LDA predicts that the (11-20) face of rhombohedral InZnAsTe in R3m, #160 (4.3 Å slab) has an electron affinity χ of 3.62 eV.
PBEsol predicts that the (100) surface of HfVO4 in C2/m (6.0 Å film) has an electron affinity χ of 4.46 eV.
optB88-vdW predicts that the (010) surface of Cd4ZnSe2Te3 in Imm2 (6.6 Å film) has an electron affinity χ of 4.06 eV.
PBEsol predicts that the (110) face of cubic AlTl2NaF6 in Fm-3m, #225 (8.8 Å slab) has an electron affinity χ of 2.84 eV.
HSE06 predicts that the (100) face of tetragonal GeSc2Te4 in I-4m2, #119 (8.7 Å slab) has an electron affinity χ of 3.85 eV.
LDA predicts that the (010) face of orthorhombic ordered Ge0.5Si0.5O2 in Cmmm, #65 (6.1 Å slab) has an electron affinity χ of 5.55 eV.
HSE06 predicts that the (100) face of monoclinic Ag2Ca3F8 in P2/m, #10 (13.3 Å slab) has an electron affinity χ of 3.03 eV.
HISS gives the (010) face of monoclinic Ag2SrTe2 in C2/c, #15 (8.8 Å slab) an electron affinity χ of 2.37 eV.
rev-vdW-DF2 predicts that a sheet of InBr3 in C2/m (1 layer) has an electron affinity χ of 4.62 eV.
HSE06 predicts that the (11-20) face of rhombohedral CrLiSe2 in R-3m, #166 (7.3 Å slab) has an electron affinity χ of 4.50 eV.
PBEsol+D3(BJ) gives the (100) face of tetragonal ordered CuIn0.5Al0.5Te2 in I-4, #82 (15.2 Å slab) an electron affinity χ of 3.68 eV.
HSE06 predicts that a (100) film of Zn2Ge3O8 (roughly 10 angstroms thick, using the ordered phase's crystallographic axes) has an electron affinity χ of 3.23 eV.
TASK gives the (11-20) face of rhombohedral ordered AlP0.4As0.4Sb0.2 in R3m, #160 (8.0 Å slab) an electron affinity χ of 3.81 eV.
HSE06 gives the (11-20) face of trigonal OsRuSrO6 in P312, #149 (7.9 Å slab) (remark: doubtful) an electron affinity χ of 4.73 eV.
PBEsol+D3(BJ) predicts that a sheet of SiTe2 has an electron affinity χ of 3.69 eV.
HSE06 gives the (010) face of monoclinic HgNaSe in C2/m, #12 (5.4 Å slab) an electron affinity χ of 2.52 eV.